Calculated properties

tetragonal YInO2S in P4mm
functional: DFT-r2SCAN
remark: without LO-TO splitting
top zone-centre optical mode: 560 cm^-1